First-principles data

According to HSE06 on r²SCAN+rVV10 geometries, (Be_Ca)_1 in wurtzite CaO, 16-f.u. cell (no external stress) (remark: not checked against measurements; the wurtzite cell's phonons weren't tested) has an energy relative to the rock-salt phase of 142.2 meV per formula unit.
At the rev-vdW-DF2 level, the reaction W(CH3)Br4* → WBr4* + CH3* on W(110) (remark: this method missed its lab check; the saddle has no imaginary mode on a rigid slab; further bonds break past the saddle) shows an activation barrier from the adsorbed reactant of 0.03 eV.
At the DFT (PBEsol) level, the band of the Mo-Cl stretch of Cl bonded to Mo (one mode per cell) at the reacting site after the step MoO2Cl2 → MoO2Cl* + Cl* on bare monoclinic ZrO2(-111) (1.3 nm² cell) (remark: the product may have lower forms) shows a mean length of the stretching bonds of 2.251 Å.
According to LC-ωPBE-D3(BJ)/SMD//B3LYP-D4, HF attack on a SiF₃-Ge(SiH₃)₃ cluster representing SiGe with Si–Ge bond rupture in aqueous medium (3 extra explicit H2O, [etchant] = 1 M, associative pathway) (remark: this method missed its lab check) has a Gibbs energy of the reactant complex relative to the separated reactants (25 °C) of 29.6 kJ/mol, a Gibbs energy of the first intermediate relative to the separated reactants (adduct, 25 °C) of 2.5 kJ/mol, a Gibbs energy of the second transition state relative to the separated reactants (Si-Ge breaks, 25 °C) of 84.6 kJ/mol, a Gibbs energy of the second intermediate relative to the separated reactants (with the bond broken and a new group on the center, 25 °C) of 79.9 kJ/mol and a Gibbs energy of the product complex relative to the separated reactants (25 °C) of -62.5 kJ/mol.
According to DFT (PBEsol), tetragonal (P42/nmc) ZrO2 with Sc on 6.25% of the cation sites and Cl on 3.12% of the anion sites (stress-free, one quasi-random Zr30Sc2O62Cl2 cell) (remark: not checked against measurements; the tetragonal cell is distorted, and is tetragonal only on average) has a calculated band gap (counting any defect levels) of 3.56 eV.
According to LAK with a full core hole on r²SCAN geometries, an O atom (neighbours Ga at 1.80 Å (which has 4 O), Zn at 1.91 Å (4 O), In at 2.39 Å (5 O)) in non-crystalline In–Ga–Zn oxide with [In]:[Ga]:[Zn] = 1:4:1 (quenched sample no. 8, free of defects, convolved with a 1 eV broadening function, energies calibrated on the observed peak of ZnO) (remark: such values missed their lab check; a learned potential made the glass) has an onset of the O K-edge absorption (where the cross-section reaches 0.25 Mb) of 531.52 eV, a centroid of the O K-edge absorption (over 528 to 548 eV) of 538.38 eV, a peak energy of the O K-edge absorption (1st of 5 peaks) of 533.2 eV, a peak energy of the O K-edge absorption (2nd of 5 peaks) of 535.9 eV, a peak energy of the O K-edge absorption (3rd of 5 peaks) of 538.0 eV and a peak energy of the O K-edge absorption (4th of 5 peaks) of 543.1 eV.
According to r2SCAN meta-GGA, the nitrogen–nitrogen complex (N_C–N_C) in 4H-SiC (4H, q = 0, sites: C (4 Si at 1.89 Å) and C (4 Si at 1.88–1.90 Å)) (remark: such values missed their lab check) has an initial-state C 1s binding-energy shift from the perfect crystal (mean over 2 atoms 2.5 Å from the defect's centre) of 0.18 eV, an initial-state C 1s binding-energy shift from the perfect crystal (mean over 2 atoms 3.9 Å from the defect's centre) of -0.03 eV, an initial-state C 1s binding-energy shift from the perfect crystal (mean over 2 atoms 4.1 Å from the defect's centre) of 0.10 eV, an initial-state C 1s binding-energy shift from the perfect crystal (one atom 4.3 Å from the defect's centre) of -0.19 eV and an initial-state C 1s binding-energy shift from the perfect crystal (one atom 4.4 Å from the defect's centre) of 0.04 eV.
At the RPBE level, Zn solute atom in the Σ9 (221)/[1-10] symmetric tilt GB of face-centred cubic Rh (one segregated atom for every 0.87 nm² of boundary) (remark: only its sign in r2SCAN was checked against measurements) shows a Rice-Wang change in the work of separation per solute atom (negative if embrittling) (solute at its most stable site on either fracture surface) of -0.67 eV.
According to LAK on r²SCAN geometries, an O atom (bonded to 1 In and 3 Zn at 1.96 to 2.22 Å) in non-crystalline In–Ga–Zn oxide with [In]:[Ga]:[Zn] = 1:1:2 (undefected host, quenched structure no. 7) (remark: such values missed their lab check; a learned potential made the glass) has a quadrupole coupling C_Q of ¹⁷O of 2.35 MHz.
At the r²SCAN+rVV10 level, the ligand transfer F* + Al(C2H5)3 → C2H5* + AlF(C2H5)2, which hands C2H5 to a top Ga atom (originally bonded to 5 F) on 5-coordinated surface site of GaF₃ (01-12) (2.01 nm^2 surface supercell) shows a C-Ga distance at the transition state (a bond that the reaction forms) of 2.24 Å, a Al-F distance at the transition state (a bond that the reaction forms) of 2.81 Å, a Al-C distance at the transition state (a bond that the reaction breaks) of 2.10 Å, a F-Ga distance at the transition state (a bond that the reaction breaks, shorter of two) of 1.86 Å, a F-Ga distance at the transition state (a bond that the reaction breaks, longer of two) of 1.97 Å and a lower bound on the transition state's imaginary frequency of 324 cm-1.
At the HSE06//r²SCAN+rVV10 level, NH₂/NH-bearing a-Si₃N₄ in a rearranged geometry after 0.9 NH₂ → Br substitutions per nm² (1.16 nm^2 surface supercell) (remark: one patch of a glass that a learned potential made; the starting surface has a lower form) shows a shift of the vacuum level from the unmodified surface (against the potential deep in the slab) of 0.24 eV.
At the r²SCAN with semicore states level, an O atom (bonded to 1 Ga and 2 Zn at 1.83 to 1.99 Å) in amorphous Ga-Zn oxide (Ga:Zn = 5:1) (defect-free, quenched sample 3) (remark: such values missed their lab check; a learned potential made the glass) shows a quadrupole coupling C_Q of ¹⁷O of 5.74 MHz.
According to LAK on r²SCAN geometries, an O atom (bonded to 3 Ga at 1.83 to 1.95 Å) (the 3rd highest in coupling of 3 such) in a-In-Ga-O (cation ratio In:Ga = 1:5) (undefected host, quenched structure no. 7) (remark: such values missed their lab check; a learned potential made the glass) has a quadrupole coupling C_Q of ¹⁷O of 4.10 MHz.
At the rev-vdW-DF2//r²SCAN+rVV10 level, the reaction O-SiMe3* + O3 → O-SiMe2(CH2-OOOH)* (oxidant's insertion; following O-H* + SiMe3(NMe2) → O-SiMe3* + HNMe2; the grafted Si is bonded to one O of the surface) on hydroxylated (101) surface of α-cristobalite SiO₂, 4.9 OH nm⁻², all single silanols (periodic surface cell, 1.63 nm²) (remark: not checked against measurements; a spin crossing wasn't calculated; one determinant describes ozone poorly) shows an activation barrier (largest rise from a minimum to a saddle) of 0.82 eV and a reverse barrier (largest rise from a minimum to a saddle) of 2.32 eV.
At the r²SCAN molecular dynamics level, the recoil ejection of GaCl from the surface of bare GaAs(110) + 3.0 Cl/nm² (collective outward surface-normal recoil of 5.882 eV on GaCl with its co-shared ligands, 3 Ga-As and 1 Cl-Ga substrate bonds, Ga 1.91 Å below the highest atom, 1.35 nm² cell, 0 K, one trajectory) shows a kinetic energy of the GaCl along the normal (at 16.54 fs) of 4.85 eV, a kinetic energy of the GaCl along the normal (at 35.43 fs) of 3.24 eV, a kinetic energy of the GaCl along the normal (at 59.98 fs) of 1.99 eV, a kinetic energy of the GaCl along the normal (at 88.41 fs) of 1.23 eV, a kinetic energy of the GaCl along the normal (at 125.55 fs) of 0.73 eV and a kinetic energy of the GaCl along the normal (at 172.67 fs) of 0.45 eV.
At the PBEsol with a finer k-mesh on r²SCAN+rVV10 geometries level, a short-circuited Ru(0001)/HfO₂(111)/Ru(0001) capacitor with a polar Pca2_1 film (6 cation planes thick, hcp Ru strained to fit the film, abrupt single-domain model, polarization counted from cubic fluorite, with 1 O removed for each outermost cation at its top interface, at the top electrode) (remark: the same calculation in r2SCAN+rVV10 missed its lab check; includes any change in the interface's bonding) shows a change in the electron barrier on polarization switching (pointing away from the electrode minus toward it) of 0.24 eV.